## CrWMo2O12 [P4]
MACE-MPA-0 (machine-learned potential) results
highest zone-centre vibration of the computed cell: 1084 cm⁻¹